rock salt TiC(110) (19.9 Å film) was studied in vdW-DF, where its work function equals 3.77 eV. When it is measured, the work function is 3.7 eV ((110) face).